Simulation summary

compound & space group & functional & Bader volume averaged over U sites [Å³] & Bader volume averaged over Au sites [Å³] & Bader volume averaged over Sb sites [Å³] \\
\hline
tetragonal U2AuSb4 & P-4m2, No. 115 & r²SCAN+rVV10 & 22.5 & 24.7 & 28.9 \\